gaseous BEt2, name: diethylboron
functional: binary-encounter-Bethe (BEB) theory on G0W0 levels//ωB97X-D3(BJ)
remark: not checked against measurements
σ_ion (total, electron impact, 50 eV): 14.0 Å²
σ_ion (total, electron impact, 70 eV): 14.6 Å²
σ_ion (total, electron impact, 100 eV): 14.0 Å²
σ_ion (total, electron impact, 200 eV): 10.9 Å²
σ_ion (total, electron impact, 500 eV): 6.26 Å²
σ_ion (total, electron impact, 1000 eV): 3.77 Å²

the reactant complex of the gas-phase insertion Al(CH3)2Cl + SiHCl → Al(SiHCl2)(CH3)2, singlet
functional: ωB97X-D3(BJ)
entropy with respect to the infinitely separated reactants (298 K, 1 bar): -176.9 J/(mol K)
bond length d_Al–Cl of the additional bond between the two reacting species: 2.31 Å
Mayer bond order (MBO) of the additional Al–Cl bond linking the reactants: 0.60
Hirshfeld charge of the first reactant fragment: 0.01 e

amorphous Al2O3 on an amorphous In3GaZn2O8 substrate, Al atom (bonded to 4 O at 1.73 to 1.83 Å; 2.4 Å from the defect's centre; 0.8 Å into the amorphous Al2O3 from the interface) at an O vacancy with added H (charge +3; 1.2 Å into the amorphous In3GaZn2O8 from the interface) in a stack
functional: PBEsol ΔSCF on HSE06 geometries
remark: atoms' shifts narrowly missed their lab check; one small model of the interface; includes a wider rearrangement of the stack; atoms move off their sites; the passivant doesn't stay bonded at the defect; the frozen core made Al's shifts 12% off in test molecules
Al 2p binding energy shift relative to the average inside the defect-free amorphous Al2O3: 1.56 eV
Al 2p ΔBE (initial-state part, ref. mean BE inside a-Al2O3 without the defect): 1.53 eV
Al 2p final-state shift, referenced to the mean peak position in the interior of the pristine amorphous Al2O3: 0.03 eV

elementary step MoF5(ads) + Si(ads) → MoF4(ads) + SiF(ads) on Si-terminated Mo3Si(110) at a precoverage of 8.9 Si nm⁻², 1.35 nm² cell
functional: harmonic transition-state theory on optB88-vdW//rev-vdW-DF2
remark: the same calculation in rev-vdW-DF2 missed its lab check on clean surfaces' barriers; only an estimate, as no saddle converged; may be too fast, as any rise to the separated fragments isn't counted
log10 k_fwd (s⁻¹ per site, unit coverages) at 200 °C: 8.9
log10 k_fwd (s⁻¹ per site, unit coverages) at 300 °C: 9.8
log10 k_fwd (s⁻¹ per site, unit coverages) at 400 °C: 10.3

OH-terminated amorphous SiO2 (4.1 OH nm⁻²), those unreacted O-H bonds that were held in place (1 per cell) around the step O-H* + O-HfCl3* → (O)2HfCl2* + HCl (earlier: HfCl4 binds at O-H and loses Cl as HCl), 1.5 nm² cell
functional: finite-field PBEsol
remark: not checked against measurements; one small patch, and a learned potential made the glass; each bond is taken as a local mode
sum of the infrared intensities of their stretching vibrations before the step, for light polarized along the surface normal: 0.0 km/mol

reaction Al(N(CH3)2)3* → Al(N(CH3)2)2* + N(CH3)2* on Al-terminated RuAl(100) precovered with 1.9 (EtCp) per nm², 1.61 nm² cell
functional: harmonic transition-state theory on r2SCAN+rVV10//rev-vdW-DF2
remark: the same calculation in rev-vdW-DF2 missed its lab check on clean surfaces' barriers; the layer has a lower arrangement that the search missed; the layer rearranges into a higher form than its reference, and a lower one may exist; the search may have missed a lower arrangement of the layer; may be too fast, as any rise to the separated fragments isn't counted
common logarithm of the reaction probability per surface collision from the gas phase at 300 °C, layer blocking not included: 0.0

reaction Rh(acac)(cod)* → Rh(cyclo[CH2CH2CHCHCH2CHCHCH])(acac)* + H* on Rh(211) precovered with 7.3 CO per nm², 1.78 nm² cell, acac: acetylacetonate, cod: 1,5-cyclooctadiene
functional: optB88-vdW//rev-vdW-DF2
remark: the same calculation in rev-vdW-DF2 missed its lab check on clean surfaces' barriers
forward barrier Ea,fwd, referenced to the adsorbed reactant: 1.69 eV

monoclinic HfO2 in P21/c, Cu at an interstitial site paired with an Y-for-Hf substitution, charge -2, atom: Y with 7 O at 2.15 to 2.36 Å, part of the defect
functional: r2SCAN ΔSCF
remark: such values missed their lab check, which had only other elements
ΔEB(Y 3d) relative to Y_Hf (q = -1): -0.10 eV
initial-state Y 3d binding-energy shift with respect to the Y_Hf defect with charge -1: 0.00 eV
final-state screening term in ΔEB(Y 3d) relative to Y_Hf(q = -1): -0.10 eV

amorphous In-Ga-Zn-O (In:Ga:Zn = 2:1:3), Zn atom (neighbours O at 1.85, 1.87 and 2.10 Å; nearest metal Zn at 2.64 Å; 2.03 Å from the defect) at an O vacancy with one H 3.5 Å away (charge 0; as H on metal; the missing O was bonded to 1 Ga and 3 Zn; the metals nearest to the vacant site are Zn at 1.6 Å, Zn at 2.0 Å, Zn at 2.0 Å, Zn at 2.2 Å and Zn at 3.2 Å)
functional: HSE06 on r2SCAN geometries
remark: a learned potential made the glass; this form is never the stable one in HSE06
l = 0 component of the spin population in the atom's PAW augmentation sphere: 0.011 electrons
l = 1 projected spin population in the atom's PAW augmentation sphere: 0.025 electrons
d-orbital spin population in the atom's PAW sphere: 0.016 electrons

amorphous Ga-Zn oxide (Ga:Zn = 2:1), O atom (bonded to 3 Ga; 3.71 Å from the defect) at interstitial H (charge -1; as a hydroxyl; nearest metals Ga at 2.4 Å, Zn at 2.5 Å, Zn at 2.7 Å, Ga at 3.2 Å and Ga at 3.2 Å)
functional: r2SCAN
remark: not checked against measurements; a learned potential made the glass; metals trap two of the electrons; without the cell's charged background, about 0.2 eV higher per unit of positive charge; with the core hole its sign may differ
initial-state ΔBE(O 1s) vs. the O mean in the defect-free film: 0.57 eV
initial-state chemical shift of the O 1s XPS binding energy from the same atom's defect-free value: -0.07 eV

the aqueous cleavage of the Si-N bond of Si(NH2)3-NH2 (a cluster model of silicon nitride) by HF2⁻, 6 further explicit waters, etchant at 1 mol/L, associative path
functional: ωB97M-V/SMD//B3LYP-D4
remark: this method missed its lab check; the change with temperature is unreliable; ωB97M-V's Si-N barriers are far below those from measured etch rates
Δ‡G at 80 °C (greatest increase from the reactants or any preceding local minimum): 30.5 kJ mol⁻¹
lg(k/s⁻¹) per bond from Eyring theory at 80 °C and c(etchant) = 1 mol/L: 8.4

SiO2/4H-SiC (polar faces), Si atom (bonded to 3 O at 1.61 to 1.66 Å and 1 Si at 2.41 Å; 1.3 Å from the defect's centre; 3.6 Å into the amorphous SiO2 from the interface at the Si face (0001) of 4H-SiC) at an O vacancy (charge +2; 2.7 Å into the amorphous SiO2 from the interface at the Si face (0001) of 4H-SiC) in a stack
functional: HSE06 ΔSCF
remark: atoms' shifts narrowly missed their lab check; one small model of the interface; the frozen core made Si's shifts 12% too large in test molecules; not converged with the cell's size
Si 2p chemical shift relative to the same atom in the absence of the defect: -0.18 eV

amorphous W50Si20N30 with one W atom replaced by K, mean over sites
functional: PBEsol on r2SCAN geometries
remark: not checked against measurements; a learned potential made the glass; the glass settled further at some sites
substitutional energy with respect to bulk potassium and bulk tungsten: 3.52 eV

Si2CN4 in Aea2, La on C's site
functional: HSE06
remark: a further charge may be stable; the carriers may be the host's own; a charge may not be stable; not checked against measurements
lowest thermodynamically stable charge state: -2 e

NbN in P-6m2, Au diffusion via vacancies, on N's site, paired with a vacancy of N
functional: r2SCAN
remark: this method missed its lab check
activation energy for diffusion with a frozen-in vacancy concentration: 2.71 eV

electron-induced charge-separating dissociation of the isolated WCl5(THF) complex into WCl5⁻ and THF⁺, with the electron scattered, thf: tetrahydrofuran
functional: PBE0-D3(BJ)//ωB97X-D3(BJ)
remark: not checked against measurements
minimum energy thermochemically required for the reaction at 0 K: 6.78 eV

polar o-ZrO2 with 6.25% of the cations replaced by La and 1.56% of the O sites left vacant as compensation, (001) film at -1% biaxial strain, one quasi-random Zr30La2O63 cell
functional: r2SCAN+rVV10
CN_eff(La): 6.6

Si(100)-(2×1), with one OH and one H on each dimer, and every OH on the same side of the row, C atom (in C16H41HfN4; bonded to 3 H and C; one of 8 alike) of reacted Hf(NEt2)4 (turned into C16H41HfN4 (with H from the slab, on O)), coverage 0.42 per nm²
functional: r2SCAN ΔSCF on r2SCAN+rVV10 geometries
remark: its lab check passed, but had no case like this; the surface is metastable, as it has a lower form; other products may be lower
binding energy Eb of the carbon 1s level with respect to the vacuum level of the surface without adsorbates (calibrated to one measured line): 289.56 eV

amorphous SiOₓ with x = 1.75 (modelled as Si40O70), one NH3 molecule
functional: transition-state theory on PBE0-D3(BJ) on r2SCAN+rVV10 geometries
remark: not checked against measurements; the glass is a bond-switching model; may hold only below about 10^3 Pa; uncertain by an order of magnitude or more; a real film may be far more permeable; in some cells a lower path may be missing
log10 permeability in mol/(m s Pa) at 25 °C (dilute-gas limit, median of 5 cells): -25.3

bixbyite In2O3, Mo-for-In substitution paired with a C-for-O substitution, in its lowest form at each charge
functional: DD-r2SCAN
remark: not checked against measurements
defect relaxation volume in charge state +3 at EF = E_VBM: 4.8 Å^3
Ω_rel for q = +3 with EF at the conduction-band minimum: 21.8 Å^3
lower bound over defect orientations of the formation energy change per unit tensile biaxial strain in the (001) plane, charge +3, Fermi level at VBM: -115 meV/%
(dE_f/dε_∥)_max over orientations, (001) biaxial strain, tension positive, q = +3, EF = E_VBM: 28 meV/%
dE_f/dε for uniaxial stress ∥ [110] (ε > 0 in tension, q = +3, EF = E_VBM, min. over orientations): -68 meV/%
max. dE_f/dε over orientations (uniaxial stress ∥ [110], tensile ε > 0, q = +3, EF = E_VBM): 22 meV/%

amorphous InGaZnO4 (a-InGaZnO4), In atom (bonded to 6 O; 3.98 Å from the defect) at an O vacancy holding one H (charge -1; as H on metal; the missing O was bonded to 1 In, 2 Ga and 1 Zn; nearest metals Zn at 1.9 Å, Ga at 1.9 Å, In at 2.5 Å, Ga at 2.9 Å and Ga at 3.1 Å)
functional: LAK on r2SCAN geometries
remark: such values missed their lab check, which had only other elements; a learned potential made the glass; it may ionize in a larger cell; metals trap two of the electrons, and in HSE06 such forms are almost never as stable as charge +1; includes a lasting rearrangement of the glass
¹¹⁵In NMR quadrupolar coupling parameter C_Q: 164 MHz

zinc-blende BN, Ti-for-B substitution, charge 0, spin 1/2, about D2d symmetry, nucleus: B with 4 N at 1.52 to 1.58 Å, 2.62 Å from the atom with the most spin, mean of 8 alike
functional: r2SCAN on HSE06 geometries
e²qQ/h for ¹¹B: 0.41 MHz
spin-up minus spin-down electron count in the atom's Voronoi cell: 0.008 electrons

monoclinic ZrO2 in P21/c, Si-for-Zr substitution paired with an Al-for-Zr substitution, charge -1, C1 symmetry, atom: the defect's Al, with 6 O as neighbours
functional: r2SCAN
ωE (stiffest axis, all other atoms clamped): 420 1/cm
Einstein wavenumber along the intermediate principal axis (all other atoms fixed): 372 1/cm
lowest principal Einstein frequency of the atom with the rest of the lattice held fixed: 342 1/cm

4H-SiC in P63mc, vanadium (V, which isn't a vacancy) on Si's site next to interstitial H, 4H polytype, charge +1, spin 1/2, on the quasi-cubic site of Si, about C1 symmetry, nucleus: H with 1 C at 1.09 Å and 1 V at 1.85 Å, part of the defect, 1.85 Å from the atom with the most spin
functional: DD-PBE0 on HSE06 geometries
A_iso(¹H): -5.58 MHz
electron–nuclear dipolar coupling A_dip of ¹H (A∥ = A_iso + 2A_dip): 12.5 MHz
spin-up minus spin-down electron count in the atom's Voronoi cell: 0.025 electrons

amorphous In-Zn mixed oxide with a molar In-to-Zn ratio of 5:1, O atom (bonded to 4 In; 2.74 Å from the defect) at interstitial H (charge -1; as H on metal; nearest metals Zn at 1.7 Å, In at 2.2 Å, In at 2.4 Å, Zn at 3.1 Å and In at 3.1 Å)
functional: LAK on r2SCAN geometries
remark: such values missed their lab check; a learned potential made the glass; usually not the lowest form at this charge; includes a lasting rearrangement of the glass
oxygen-17 quadrupolar coupling C_Q: -2.08 MHz

hydroxylated α-Al2O3(0001), with 15.3 bridging OH per nm², C atom (in C4H10AlO3; bonded to 2 H, O and C) of the adsorbed product of the step O-AlEt2* + O3 → O-AlEt(CH2CH2-OOOH)* (earlier: AlEt3 monomer binds at O-H and loses Et as C2H6), coverage 0.73 per nm²
functional: r2SCAN ΔSCF on r2SCAN+rVV10 geometries
remark: its lab check passed, but had no case like this; the product may have lower forms
binding energy Eb of the carbon 1s level with respect to the vacuum level of the surface without adsorbates (calibrated to one measured line): 290.38 eV

clean β-Ga2O3 (010) surface, ordered monolayer of the sulfonic acid C4H10O3S (R-SO3H → RSO3* + H*, R = butyl, H* on a surface anion), 1.46 molecules per nm², 1 per cell
functional: BEEF-vdW on rev-vdW-DF2 geometries
remark: this kind of calculation missed its lab check; such changes were mostly too negative
change in work function after coating, taken as the vacuum-level step with band bending neglected: -0.52 eV

HfZrO4 in Pc, Pt on Hf's site, polar orthorhombic phase, Hf and Zr in alternate (001) planes, charge -3, spin 1/2, about C1 symmetry, nucleus: Zr with 7 O at 2.07 to 2.32 Å, 3.9 Å from the atom with the most spin
functional: r2SCAN on HSE06 geometries
remark: this charge is never the stable one
spin-up minus spin-down electron count in the atom's Voronoi cell: 0.010 electrons

SiO2 on Si0.75Ge0.25(110) strained to Si, O atom (bonded to 2 Si at 1.61 Å with an angle of 140°; 3.8 Å from the defect's centre; 3.5 Å into the amorphous SiO2 from the interface) at a Si dangling bond (backed by three Si, a centre of the Pb family) with added F (charge 0; 0.3 Å into the Si0.75Ge0.25 from the interface) in a stack
functional: r2SCAN ΔSCF on HSE06 geometries
remark: atoms' shifts narrowly missed their lab check; one small model of the interface
O 1s binding energy shift relative to the average inside the defect-free amorphous SiO2: -0.25 eV

gaseous MgH(NiPr2), name: (diisopropylamido)hydridomagnesium
functional: ωB97M-V//ωB97X-D3(BJ)
remark: not checked against measurements; the ion is at best metastable
adiabatic electron affinity: -0.09 eV
vertical electron detachment energy of the anion: 0.70 eV

rutile SnO2, N-for-O substitution paired with an In-for-Sn substitution, charge +3, spin 1/2, about C1 symmetry, nucleus: Sn with 6 O at 2.02 to 2.35 Å, 3.38 Å from the atom with the most spin
functional: HSE06
spin-up minus spin-down electron count in the atom's Voronoi cell: 0.002 electrons
local s-channel spin population (PAW-sphere projection): 0.001 electrons
local p-channel spin population (PAW-sphere projection): 0.001 electrons
d-orbital spin population in the atom's PAW sphere: 0.001 electrons

Mo_4 cluster on the clean GaN(10-10) surface, lowest form found, unreacted with the surface
functional: r2SCAN+rVV10
remark: this method missed its lab check; the intact adatom is only metastable; rests on an intact structure that is metastable against reacting with the surface
Eb/n relative to isolated adatoms (positive = attractive): 1.21 eV
dissociation energy for loss of one atom as an isolated adatom: 1.85 eV